DFT results

compound  space group  system  method  result
NH4MgF3  No. 140  -  r2SCAN  elastic shear modulus 46 GPa; modulus of elasticity 114 GPa
NbY3O7  No. 20  -  HSE06  calculated minimum direct band gap 4.67 eV
WBSe3  P-3m1  (0001) surface  r2SCAN+rVV10  surface energy γ 0.16 J/m2
Au4BaRb2  No. 122  (101) slab  r2SCAN  surface energy γ 0.26 J/m2
PbLi2S2  No. 164  -  r2SCAN  ΔEf -1.15 eV atom⁻¹
Ta2Hf3C5  No. 166  -  r2SCAN  ΔEf -0.97 eV atom⁻¹
In2BeO4  No. 62  -  the study of doping limits (r2SCAN, against HSE06's band edges)  p-type doping limit above the VBM 1.12 eV; n-type doping limit (E_CBM − EF) -0.90 eV
Al4In4BiLiF30  No. 2  -  r2SCAN+rVV10  magnetic moment per atom 0.00 μB per atom